Computed values

RbCa2TaO5 (Immm, orthorhombic) by PBEsol => volume 14.4 Å³/atom
BaPdSiGe2 (I4mm, tetragonal) by LDA => formation energy -0.62 eV/atom